NbOI₃ (C2), conduction electrons by HSE06+SOC => highest power factor normalised by the relaxation time at room temperature 8.0 ×10¹⁰ W/(m K² s), highest power factor normalised by the relaxation time at 600 K 9.5 ×10¹⁰ W/(m K² s), highest power factor normalised by the relaxation time at 900 K 9.7 ×10¹⁰ W/(m K² s)
ZnCN₂ (I4̄2d) by r2SCAN meta-GGA => slope of ω(P) for the highest-energy phonon 8.9 cm-1/GPa, −d ln ω_max/d ln V 0.24, lowest mode Grüneisen parameter γ_i, excluding modes below 50 cm-1 -2.0, bulk modulus 58 GPa
CoMn₂O₆ (C2/m) by r²SCAN+U+rVV10 => Co root mean square displacement (1D RMSD) at 0 K 0.035 Å, Mn root mean square displacement (1D RMSD) at 0 K 0.036 Å, O root mean square displacement (1D RMSD) at 0 K 0.051 Å
Ta₂O₅ (Cm) by r2SCAN meta-GGA => maximum TSM electromechanical coupling k² 2.8 %, maximum clamped-film piezoelectric constant e_31,f 1.26 C/m², largest piezoelectric energy harvesting (PEH) figure of merit 7.1 GPa